Simulation summary

Ag2PdPt5 (C2/m), neutral Pd(Ag) center, 32-atom cell; DFT (PBEsol); N(E) within ~0.4 eV of EF 1.235 states/eV per atom
Ni5CoFe5Mn (P4mm); DFT (r2SCAN) (remark: doubtful: it relaxed to a cell whose proportions differ from the given one's by over 8%); formation energy from the elements -0.08 eV/atom